First-principles data

With optB86b-vdW, we obtain for ordered Sr$_{0.25}$Ca$_{0.75}$SbN (space group Cm, no. 8) an average DOS within approximately ±0.4 eV of the Fermi level of 0.103 states/eV per atom.